We ran r2SCAN on tetragonal LaIrP (space group I41md, tetragonal) and found that its bulk resistivity at room temperature is 104 μΩ·cm.
We ran r2SCAN on trigonal Y3ScC2Te2 (space group P3m1, trigonal) (remark: doubtful) and found that its bulk resistivity at room temperature is 123 μΩ·cm.
When tetragonal TiZn2Ga (space group P4/mmm, tetragonal) is calculated with PBEsol, the bulk resistivity at room temperature is 10 μΩ·cm.
When MgTiIrRh (space group F-43m) is calculated with PBEsol (remark: doubtful), the bulk resistivity at room temperature is 11 μΩ·cm.
We ran r2SCAN on TiRu4 (space group I4/m) and found that its bulk resistivity at room temperature is 42 μΩ·cm.
When tetragonal SrRhGeSi2 (space group I4mm, tetragonal) is calculated with PBEsol, the bulk resistivity at room temperature is 31 μΩ·cm.
We ran r2SCAN on hcp Rh and found that its bulk resistivity at room temperature is 9 μΩ·cm. When Rh (fcc, Fm-3m) is measured, the resistivity is 4.33 μΩ cm (273.15 K, ideal resistivity, impurity part subtracted).
When tetragonal CuNiSn (space group P4/nmm, tetragonal) is calculated with r2SCAN, the bulk resistivity at room temperature is 9 μΩ·cm.
When fcc Cu (strained +1.8% in shear between [001] and [110]) is calculated with r2SCAN, the bulk resistivity at room temperature is 2 μΩ·cm. Measurements on unstrained Cu (Fm-3m) find a resistivity of 1.67 μΩ cm (293 K, bulk).
We ran PBEsol on tetragonal YCoAl5 (space group P4/mmm, tetragonal) (in the ScCoAl5 lattice) and found that its bulk resistivity at room temperature is 8 μΩ·cm.
We ran PBEsol on orthorhombic Hf3TaCN3 (space group Pmm2, orthorhombic) and found that its bulk resistivity at room temperature is 21 μΩ·cm.
We ran PBEsol on orthorhombic Zr2PtPd (space group Cmmm, orthorhombic) (in the Ti2PtPd lattice) and found that its bulk resistivity at room temperature is 9 μΩ·cm.
When cubic BaLaPt4 (space group F-43m, cubic) is calculated with PBEsol, the bulk resistivity at room temperature is 36 μΩ·cm.
We ran r2SCAN on tetragonal LaLuS2 (space group P4/mmm, tetragonal) and found that its bulk resistivity at room temperature is 36 μΩ·cm.
When V2Cu3Ir3 (space group P-6m2) is calculated with r2SCAN, the bulk resistivity at room temperature is 37 μΩ·cm.
When TaWMo2Si8 (space group Pmmm) is calculated with r2SCAN, the bulk resistivity at room temperature is 24 μΩ·cm.